Simulation summary

According to DFT (r2SCAN), Pt7Cu (Fm-3m) (+1% biaxial strain in the (001) plane) has a density of states within about 0.2 eV of the Fermi level of 1.198 states/eV per atom, an energy relative to the unstrained cell of 2.431 meV/atom and a mean in-plane stress, positive in tension of 2.623 GPa.